DFT results

| formula | system | functional | remark | Co 2p3/2 core-electron binding energy (CEBE) from EF on a scale anchored to one measured line [eV] |
|---|---|---|---|---|
| pristine cobalt (0001) substrate | surface Co atom (bonded to 9 Co, and to Cl of the adsorbate; 0.1 Å above the adsorbate-free surface's top heavy atom; one of 3 alike) beside reacted HCl (split into Cl (on Co) and H (on Co)), coverage 1.19 per nm² | r2SCAN ΔSCF on r2SCAN+rVV10 geometries | its calibration, in a metal, may not carry over; other products may be lower; about the mean of a spin-split line | 778.28 |